Calculated properties

compound, symmetry, functional, result, experiment
cesium cobalt iron oxide (Cs3CoFe3O8), "Cc, No. 9", hybrid DFT (HSE06), formation energy -1.61 eV per atom, -
CuSn2Bi3, P3, r2SCAN+rVV10, magnetic moment 0.00 μB per atom, -
calcite-type FeBO3, R-3c, r2SCAN+U, bulk modulus 196 GPa, "bulk modulus 223.5 GPa (trigonal, 298 K, adiabatic, Hill average of single-crystal stiffnesses, Brillouin scattering)"
ClF, "Cmc2_1, No. 36", rev-vdW-DF2, density 2.20 g/cm³; energy above competing phases 118 meV/atom, -